Simulation summary

| Crystal | Symmetry | Case | Functional | VBM depth below vacuum [eV] |
|---|---|---|---|---|
| LaBS3(100) | P21/m | film thickness 20.1 Å | DFT-PBEsol | 5.45 |
| Ca2Hf3O8(100) | C2/m | film thickness 15.7 Å | DFT-PBEsol | 4.38 |
| ScSe2 | - | nanosheet | DFT-PBEsol | 6.00 |
| Zr2SeTe3 | P-3m1 | nanosheet, 2-layer | HISS | 5.27 |
| orthorhombic perovskite cadmium metastannate(100) | - | film thickness 5.6 Å | r2SCAN+D3(BJ)-ATM | 6.45 |
| NaAlSe2 | I4/mcm | (100) surface, 15.1 Å film | DFT-PBEsol | 6.07 |
| silver(I) selenate(001) | Fddd | film thickness 9.4 Å | BLYP+D3(BJ) | 6.08 |
| caesium hexafluoroplatinate(IV) | P-3m1 | (10-10) facet, film thickness 10.7 Å | TASK | 5.50 |